C54-TiSi2(111) surface step SiH2I2(a) → SiH2I(a) + I(a) (Si-terminated, 10.3 CH3/nm² preadsorbed), slab area 1.36 × 10⁻¹⁴ cm² per cell | rev-vdW-DF2 (remark: the layer has a lower arrangement that the search missed; the surface itself rearranges; counts from the reactant's rearranged layer; may include a further rebuilding of the surface; the barrier may be too low, as DFT didn't follow the whole path) | r(I···Si) of the scissile bond in the transition structure 3.61 Å | ν_imag of the transition state (magnitude, slab frozen) 48 cm^-1 | net atomic Bader charges summed over the adsorbate in the transition state -0.59 e | ZPE correction to Ea,fwd -0.08 eV